Calculated properties

r2SCAN run on PbZrSe3 (Amm2, No. 38) finished: mean atomic volume = 30 A^3/atom
BEEF-vdW run on Ti3Si4C7 (R3m, No. 160), pressurized to 4.5 GPa finished: mean atomic volume = 11 A^3/atom
PBEsol run on V2MoIr9 (P4/mmm) finished: mean atomic volume = 14 A^3/atom
r2SCAN run on MgZn5O6 (C222, No. 21), (010) plane strained biaxially by -0.8% finished: mean atomic volume = 12 A^3/atom